wurtzite aluminum arsenide, As(Al)× center, calculated in a cell of 36 atoms by LDA -> average outward breathing displacement of the defect's nearest neighbours 0.126 Å, maximum host-atom displacement Δr_max 0.126 Å